Calculated properties

| Crystal | Symmetry | Case | Theory | Remark | Result |
|---|---|---|---|---|---|
| Nb1 W4 (100) surface | C2/m, monoclinic | 13.0 Å thick layer | HSE06 hybrid DFT | - | work function 4.39 eV |
| rhombohedral YOCl | - | fluorine substitutional on oxygen, substitution level 1/8 | DD-RSH-CAM | - | calculated largest spacing between adjacent energy levels near the Fermi level 4.894 eV; calculated electronic gap between occupied and empty levels 2.697 eV; net μ_spin per cell 1 μ_B; maximum local spin moment 0.104 μ_B |
| Sc3 Zr1 | - | (0001) surface slab, approximately 8 Å thick, with Y on the outermost Sc sites | HSE12s | - | density of states within about 0.2 eV of the Fermi energy 1.140 states/eV per atom |
| Al1 Pt1 U1 | P6̄2m, hexagonal | - | r2SCAN meta-GGA | doubtful: it includes the strain energy of another functional's geometry | E_f -0.87 eV/atom |
| Ir2 Ni3 (101̄1) surface | R3̄m, rhombohedral | 6.8 Å thick layer | PET-OMat-S (machine-learned potential) | - | specific surface energy 2.39 J/m² |
| SrBeSbH | P3m1 | (11-20) surface, 4.2 Å film | r2SCAN+D3(BJ)-ATM | - | specific surface energy 0.85 J/m² |
| F6 Pd1 Zn2 | P3̄1m, trigonal | neutral interstitial hydrogen atom, periodic cell with 27 atoms | r2SCAN meta-GGA | doubtful: a missing or small moment may come from starting with too little spin, or none | density of states within about 0.4 eV of the Fermi energy 0.452 states/eV per atom |
| La2 O1 Sn1 | - | (001) surface slab, about 9 Å thick, orientation given in the ordered crystal's axes, with praseodymium in place of the outermost lanthanum | r2SCAN meta-GGA | - | net magnetization 0.54 Bohr magnetons per atom |